DFT results

compound & symmetry & theory & remark & result \\
\hline
AlPS$_{3}$ & #12 & HSE06+D3(BJ) & - & volume 21.0 Å³/atom \\
KLaHf$_{2}$O$_{6}$ & #123 & DFT-PBEsol & doubtful: two programs disagree under PBEsol & hole conductivity effective mass (directional harmonic mean) 1.307 mₑ \\
Ga3PAs2 & I4/mmm & DFT-PBEsol & - & elastic constant C$_{33}$ 159.5 GPa; elastic constant C$_{44}$ 9.11 GPa; Hill-averaged Poisson ratio 0.394 \\
Sc$_{2}$ZrIn & #123 & HSE12s & - & theoretical energy band gap 0.00 eV \\